WSi2C3, (010) film, about 14 Å thick (on the ordered crystal's own axes) by r²SCAN => work function φ 5.31 eV
W$_{3}$MoC$_{4}$ in Imm2, (100)-oriented surface, 5.8 Å film by WC => D(E) averaged from about 0.2 eV below to about 0.2 eV above E$_{F}$ 0.572 states/eV per atom
Zr$_{4}$PN$_{2}$ in Cmcm by r²SCAN+D3(BJ) => D(E) averaged from about 0.4 eV below to about 0.4 eV above E$_{F}$ 0.434 states/eV per atom
Nb6WC2N5 in P1, neutral N vacancy (site 3 of 5), 28-atom cell, from the pure elements by PET-MAD-S 1.6 (machine-learned potential) => ΔE$_{f}$ 3.64 eV
Ge$_{2}$SiN$_{4}$ in I4$_{1}$/amd, Ga dopant on a Ge site (Ga$_\text{Ge}$), 1 in 8 by LDA (remark: doubtful) => calculated widest band gap in the vicinity of the Fermi level 1.446 eV
CoNiCu$_{2}$ in P3m1 by HSE (remark: doubtful) => formation energy 0.02 eV atom⁻¹
VCo$_{3}$Ga$_{2}$ in P4/mmm, (110)-oriented surface, 11.4 Å film by vdW-DF2 => D(E) averaged from about 0.2 eV below to about 0.2 eV above E$_{F}$ 0.827 states/eV per atom
BaLaNiRuO$_{6}$ in I$\bar{4}$, Fe dopant on a Ru site (Fe$_\text{Ru}$), 1 in 4 by HSE (remark: doubtful: the cell isn't fully relaxed) => calculated widest band gap in the vicinity of the Fermi level 1.863 eV, calculated energy gap between occupied and unoccupied states 1.863 eV, net μ$_{spin}$ per cell 20 μB, largest single-site spin moment (m$_{max}$) 3.032 μB
SrMgAu2Ge2 in P-3m1, (11-20) surface, 8.9 Å film by r²SCAN+SOC => surface energy per unit area 0.88 J m⁻²
Zn6S5Te in C2, (100) surface, 17.4 Å film by vdW-DF3-opt2 => electron affinity χ 4.20 eV
Mg$_{5}$In in C2/m, Ca dopant on a Mg site (Ca$_\text{Mg}$) (site 3 of 3), 1 in 45 by optB88-vdW (remark: doubtful) => D(E) averaged from about 0.4 eV below to about 0.4 eV above E$_{F}$ 0.373 states/eV per atom
Hf2TiMoN2 in Amm2, (010) surface, 3.7 Å film by r²SCAN => ⟨d$_{NN}$⟩ 2.104 Å, z$_{max}$ − z$_{min}$ of the slab's atomic positions 2.903 Å, minimum atomic pair distance r$_{min}$ 2.060 Å
BaAlAs2O8 in P-3m1 by MACE-MPA-0 (machine-learned potential) => G$_{H}$ 28.93 GPa, modulus of elasticity (Hill average) 76.10 GPa, second-order elastic constant C$_{11}$ 142.2 GPa, second-order elastic constant C$_{12}$ 69.05 GPa, second-order elastic constant C$_{13}$ 35.42 GPa, second-order elastic constant C$_{33}$ 86.56 GPa
Mg2Sc3Cu in P4/mmm, (110) surface, 4.6 Å film by r²SCAN => work function φ 3.29 eV
Li$_{3}$NdBi$_{2}$ in P$\bar{3}$m1, (10$\bar{1}$0)-oriented surface, 8.1 Å film by PBEsol+SOC => net spin moment 0.54 μ_B/atom
Ti$_{4}$VIr$_{3}$ in I4/mmm, (100)-oriented surface, 4.3 Å film by r²SCAN => ⟨d$_{NN}$⟩ 2.537 Å, z$_{max}$ − z$_{min}$ of the slab's atomic positions 2.499 Å, minimum atomic pair distance r$_{min}$ 2.501 Å
Ba$_{2}$Cu$_{3}$O$_{5}$ in Cmmm, (100)-oriented surface, 5.9 Å film by r²SCAN => surface energy per unit area 0.74 J m⁻²
Sc$_{4}$FeGa$_{3}$ in P4/mmm, (110)-oriented surface, 6.8 Å film by HSE => net spin moment 0.12 μ_B/atom
MgTi$_{4}$Rh$_{5}$ in P4/mmm by r²SCAN => V/N 14.8 Å³ per atom
Zr$_{2}$Cu$_{2}$Si$_{2}$AsP in P4mm, neutral interstitial Cu (Cu$_\text{i}$), 32-atom cell, from the pure elements by PET-OMAD-S (machine-learned potential) => ΔE$_{f}$ 1.09 eV
RhPt$_{2}$B in Pmmn, (100)-oriented surface, 5.6 Å film by r²SCAN+SOC (remark: doubtful: it includes the strain energy of another functional's geometry) => surface energy per unit area 1.87 J m⁻²
Zr$_{5}$Ti$_{3}$N$_{8}$ in Cmm2 by HSE => D(E) averaged from about 0.4 eV below to about 0.4 eV above E$_{F}$ 0.308 states/eV per atom
MnTiF$_{6}$ in Fm$\bar{3}$m, neutral Mn vacancy (V$_\text{Mn}$), 32-atom cell by r²SCAN+rVV10 => calculated widest band gap in the vicinity of the Fermi level 1.620 eV, calculated energy gap between occupied and unoccupied states 0.000 eV
Cu2C3S3 in P-1, Rh substituting for S (site 1 of 3), 1 in 12 by SevenNet-l3i5 (machine-learned potential) => ΔE$_{sub}$ 1.82 eV